amorphous phase of InGaZnO4 (270 K/ps quench), O atom (bonded to 2 In and 1 Ga; 3.27 Å from the defect) at interstitial H (charge +1; as a hydroxyl; nearest metals Zn at 2.4 Å, Zn at 2.6 Å, In at 2.7 Å, Ga at 3.0 Å and In at 3.0 Å) by r2SCAN (remark: such values missed their lab check; a learned potential made the glass; includes a lasting rearrangement of the glass) -> quadrupole coupling C_Q of ¹⁷O 4.51 MHz, field-gradient asymmetry η 0.29